r²SCAN predicts that ScGaO3 (C2/m) has a r2SCAN electronic dielectric constant of 3.85.
r²SCAN gives Cu2HgO4 (I41/a) a volume per atom of 11 Å^3/atom.
r²SCAN gives a LiTaSiO5(011) slab (P21/c) a surface energy per unit area of 1.2 J/m2.
r²SCAN predicts that Sc4NS3 (Cmmm) has a bulk modulus K of 119 GPa.
HSEsol gives BaGa2SiSe6 (P1) a theoretical bandgap energy of 3.0 eV. In the lab, BaGa2SiSe6 (trigonal, R3) shows a band gap of 2.88 eV.
HSE gives α-boric oxide (P3121) a theoretical minimum direct energy gap of 8.73 eV.
r²SCAN gives anti-Ruddlesden–Popper Ba4As2O (I4/mmm) an E_form of -1.8 eV/atom.
r2SCAN+rVV10, from the optical spectrum predicts that Ni2BiTe (P-6m2) has a Drude plasma energy ħω_p of 5.11 eV.